Calculated properties

| Formula | Space group | Method | Remark | Result |
|---|---|---|---|---|
| K2P3 | Fmmm, No. 69 | HSE06 + SOC | - | intrinsic electron or hole concentration at 600 K 2.6e+14 per cm³; intrinsic electron or hole concentration at 900 K 4.2e+16 per cm³ |
| Sr5MnS6 | C2/m, No. 12 | r²SCAN+rVV10 | - | √⟨u_a²⟩ of S at 298 K 0.100 Å; root-mean-square displacement of sulfur atoms along b at 298 K 0.100 Å; rms vibrational amplitude of sulfur in the c direction at 298 K 0.101 Å |
| Ba2AlH7 | C2/c, No. 15 | r2SCAN | - | average phonon frequency of the Ba atoms 88 cm⁻¹; average phonon frequency of the Al atoms 299 cm⁻¹; average phonon frequency of the H atoms 940 cm⁻¹ |
| HgAsP | P3m1, No. 156 | r2SCAN | signs depend on the cell's orientation | frequency-doubling coefficient d33 -68.1 pm/V; frequency-doubling coefficient d22 38.6 pm/V; frequency-doubling coefficient d31 30.2 pm/V |